Simulation summary

crystal & space group & system & functional & remark & segregation energy (on the site nearest the fault plane, negative if bound) [eV] \\
\hline
hexagonal ruthenium & P6$_3$/mmc & V replacing Ru at the I$_2$ fault, (0001) plane, & RPBE on r2SCAN geometries & not checked against measurements; the reference site may not be converged & -0.043 \\
cubic silicon carbide & F-43m & Se_Si at the (110) APB, after sliding sideways from the ideal structure, charge 0 & PBEsol on r2SCAN geometries & not checked against measurements; the reference site may not be converged; the charge may not stay on the guest & -1.848 \\